Computed values

Formula & Symmetry & System & lab value & Theory & Result \\
\hline
Zn2Mn2Nb2O9 & P-3c1 & - & - & r²SCAN & density 5.60 g/cm³; energy above competing phases 20 meV/atom; cohesive energy 5.52 eV/atom \\
TbPt2Al & Pnma & - & - & r²SCAN & density 12.91 g/cm³; energy above competing phases 52 meV/atom; states at Fermi level 0.47 per eV per atom \\
Mo31SbO48 & R3 & - & - & r2SCAN+U & density 6.61 g/cm³; energy above competing phases 26 meV/atom \\
La2PtO4 & No. 139 & spin polarisation off & - & r²SCAN & density 8.50 g/cm³; cohesive energy 6.33 eV/atom; states at Fermi level 0.213 per eV per atom \\
LaNi2Rh3 & No. 191 & - & - & r²SCAN & density 9.75 g/cm³; energy above competing phases 4 meV/atom; states at Fermi level 0.94 per eV per atom \\
ScAl7N8 & Cm & - & - & r2SCAN+rVV10 & density 3.32 g/cm³; energy above competing phases 88 meV/atom; cohesive energy 5.96 eV/atom \\
BaAgSF & No. 129 & - & - & r2SCAN+rVV10 & density 5.95 g/cm³; energy above competing phases -51 meV/atom; cohesive energy 4.64 eV/atom \\
CdGaSbTe & No. 160 & - & - & PBEsol & density 5.74 g/cm³; energy above competing phases 34 meV/atom; states at Fermi level 0.00 per eV per atom \\
MnP-type cobalt arsenide & - & - & density 8.22 g/cm³ (300 K) & PBEsol & density 8.65 g/cm³; energy above competing phases -71 meV/atom; states at Fermi level 0.63 per eV per atom \\
wolframite-type zinc tungstate & - & - & density 7.872 g/cm³ (sanmartinite, X-ray density) & r2SCAN+rVV10 & density 8.00 g/cm³; energy above competing phases -74 meV/atom; cohesive energy 5.76 eV/atom \\
Sc2InHf2N3 & No. 194 & - & - & r²SCAN & density 8.83 g/cm³; cohesive energy 6.34 eV/atom; states at Fermi level 0.394 per eV per atom \\
Sr2CuAl7 & No. 99 & - & - & r²SCAN & density 3.37 g/cm³; energy above competing phases 7 meV/atom; cohesive energy 3.55 eV/atom; states at Fermi level 0.27 per eV per atom \\
In3Se4 & No. 12 & - & - & r2SCAN+rVV10 & density 5.84 g/cm³; energy above competing phases 32 meV/atom; cohesive energy 3.31 eV/atom \\
PbVTeO6 & No. 163 & - & - & r²SCAN & density 6.43 g/cm³; energy above competing phases 27 meV/atom; cohesive energy 4.68 eV/atom \\
Ca7Ti8SnTe8O48 & No. 149 & - & - & r2SCANh & density 4.62 g/cm³; energy above competing phases 35 meV/atom \\
HfZr2C3 & No. 164 & - & - & r2SCAN+rVV10 & density 8.58 g/cm³; energy above competing phases 3 meV/atom; cohesive energy 8.02 eV/atom; states at Fermi level 0.13 per eV per atom \\
Sc5Co2In4 & No. 55 & - & - & r²SCAN & density 6.13 g/cm³; energy above competing phases 2 meV/atom; cohesive energy 4.05 eV/atom; states at Fermi level 0.48 per eV per atom \\
TiIn & No. 123 & - & - & r²SCAN & density 6.98 g/cm³; energy above competing phases -25 meV/atom; cohesive energy 3.80 eV/atom; states at Fermi level 0.38 per eV per atom \\
IrSe2 & Pnma & - & - & r²SCAN & density 9.78 g/cm³; energy above competing phases -73 meV/atom; cohesive energy 4.48 eV/atom \\
BaPtAl6 & No. 123 & - & - & r²SCAN & density 4.95 g/cm³; energy above competing phases 1 meV/atom; cohesive energy 4.19 eV/atom; states at Fermi level 0.25 per eV per atom \\
Hg3Cd8HfSe12 & No. 1 & - & - & r2SCAN+rVV10 & density 6.35 g/cm³; energy above competing phases 123 meV/atom; cohesive energy 2.76 eV/atom \\
InSbSe & Pm & - & - & r²SCAN & density 4.99 g/cm³; energy above competing phases 8 meV/atom; cohesive energy 2.93 eV/atom \\
PtGe15Te8Se8 & No. 1 & - & - & r²SCAN & density 5.92 g/cm³; energy above competing phases 121 meV/atom; cohesive energy 3.27 eV/atom \\
Ruddlesden-Popper Ba2ZrO4 & - & - & - & PBEsol & density 6.16 g/cm³; energy above competing phases -10 meV/atom \\